Simulation summary

* Ba₃CoN₂O [P4/mmm]: PBEsol (remark: without LO-TO splitting) top zone-centre optical mode 787 cm⁻¹